Computed values

Calculations on an Y dopant on a Ga site (Y_Ga) in GaP (gallium monophosphide) (q = 0) with DFT (r2SCAN) (remark: such values missed their lab check, which had only other elements; one k-point can split like atoms by about 0.3 eV) yield an initial-state EB(defective) − EB(pristine) for P 2p, averaged over 4 atoms 2.6 Å from the defect center of -0.62 eV, an initial-state EB(defective) − EB(pristine) for Ga 2p, averaged over 11 atoms 3.9 Å from the defect center of -0.02 eV, an initial-state EB(defective) − EB(pristine) for P 2p, averaged over 4 atoms 4.5 Å from the defect center of 0.05 eV and a Ga 2p XPS binding energy shift from the pristine host (initial-state approximation, one atom 5.4 Å away from the defect center) of 0.03 eV.

Calculations on a complex of a Cd dopant on an In site and a Sn dopant on an In site (Cd_In–Sn_In) in InP (indium monophosphide) (q = 0) with DFT (r2SCAN) (remark: such values missed their lab check, which had only other elements; one k-point can split like atoms by about 0.3 eV) yield a P 2p XPS binding energy shift from the pristine host (initial-state approximation, one atom 1.4 Å away from the defect center) of 0.13 eV, a phosphorus 2p initial-state chemical shift in binding energy, referenced to the perfect lattice and averaged over the 2 atoms in the lower-valued of 2 distinct sets lying 3.3 Å from the centre of the defect of -0.31 eV, an initial-state ΔEB(P 2p) w.r.t. perfect crystal (avg. of 2 atoms at r = 3.3 Å from defect center, higher-valued of 2 site types at this r) of 0.38 eV, an initial-state EB(defective) − EB(pristine) for In 3d, averaged over 4 atoms 3.6 Å from the defect center of 0.01 eV, an initial-state ΔEB(P 2p), defective minus perfect crystal, for a single atom 4.4 Å from the defect centre (lower signed value of 2 site types there) of -0.31 eV and an initial-state ΔEB(P 2p) w.r.t. perfect crystal (one atom at r = 4.4 Å from defect center, higher-valued of 2 site types at this r) of 0.41 eV.